Simulation summary

crystal, space group, system, functional, remark, computed electronic gap of the slab including its surface bands [eV]
Si (silicon), Fd-3m, "(100) slab, 19.0 Å thick slab, relaxed (1×1) surface, cleaved between atomic layers 1.36 Å apart", r2SCAN, on a k-mesh that may miss the band edges, 0.00